Calculated properties

At the LDA level, a neutral N interstitial in In3Ga2N5 (R3m) (30-atom cell) (remark: doubtful: the moment doesn't fit the electron count, so bands are partly filled on this k-mesh) shows a cell spin magnetic moment of 1.125 μB and a maximum local spin moment of 0.531 μB.

At the HSE06 level, the point defect As$_{Al}$ in pseudobrookite-type dialuminium titanium pentaoxide (sublattice concentration 1/12) shows a cell length a of 3.624 Å, a lattice parameter b of 9.409 Å, a unit cell dimension c of 9.705 Å, an average distance from the dopant site to its 6 nearest neighbors of 2.108 Å and a change in average atomic volume of 2.360 %.

According to r2SCAN, Pt substituting for Ni in RuNiCu8Al2 (P3m1) (1 in 4) has a mean density of states in a window of roughly ±0.4 eV centred on E$_F$ of 0.505 states/eV per atom.

According to r2SCAN, Ag2CuSnTe4 (I-42m) has a c$_{33}$ of 60.94 GPa, a c$_{44}$ of 18.84 GPa, an isotropic Poisson ratio (VRH) of 0.376, a polycrystalline P-wave velocity of 3.236 km s⁻¹, a polycrystalline shear wave velocity of 1.442 km s⁻¹ and a θ$_D$ from elastic constants of 154.4 K.

At the HSE12s level, the point defect Ag$_{Zn}$ in hexagonal zinc(II) sulfide (sublattice concentration 1/18) shows a calculated widest gap in the density of states around E$_F$ of 2.984 eV, a calculated gap between the highest occupied and lowest unoccupied levels of 0.000 eV and a maximum local spin moment of 0.152 μB. Experimentally, undoped ZnS (2H, P63mc) has a band gap of 3.91 eV (2 K, gap at Gamma).

According to PBEsol, the neutral point defect V$_{In}$ (next to 4 As) in ordered In$_{0.75}$Ga$_{0.25}$As$_{0.75}$Sb$_{0.25}$ (Amm2, no. 38) (pure-element reservoirs, 32-atom supercell) has a defect formation energy of 3.07 eV.

According to r2SCAN, BaSn$_5$Te$_6$(010) (C2/m, no. 12) (film thickness 20.4 Å) has a surface formation energy of 0.32 J/m².

According to PBEsol, Ru$_5$Co$_2$ (R-3m, no. 166) has a V/N of 12.7 Å3/atom.

According to BEEF-vdW, the (100) surface of YFeSi (P4/nmm) (12.0 Å film) has an E$_{vac}$ − E$_F$ of 3.70 eV.

According to HSE06, As substituting for N (site 1 of 4) in In6GaN7 (I-4m2) (14.3% As) has a calculated gap between the highest occupied and lowest unoccupied levels of 0.000 eV.

At the BEEF-vdW level, a neutral Zn vacancy (site 4 of 6) in MgZn6O7 (Cm) (28-atom cell, from the pure elements) (remark: doubtful: it includes the strain energy of another functional's geometry) shows a defect formation energy of 5.42 eV.

According to MACE-MPA-0 (machine-learned potential), Fe9Ge (C2/m) has an E$_{form}$ of -0.05 eV/atom.

At the r²SCAN+SOC level, ScW (P4/nmm, no. 129) shows a mean density of states in a window of roughly ±0.2 eV centred on E$_F$ of 0.762 states/eV per atom and a mean Fermi speed of 3.288 10⁵ m/s.

According to LDA, corundum-type indium sulphide(11-20) (film thickness 6.6 Å) has an ionization potential (IP) of 6.30 eV.

At the r²SCAN+D3(BJ) level, CaPdCuZn (R3m) shows an E$_{form}$ of -0.38 eV/atom.

According to r2SCAN, the (11-20) surface of CaZnPH (R-3m) (8.0 Å film) has a calculated smallest direct gap of 1.603 eV.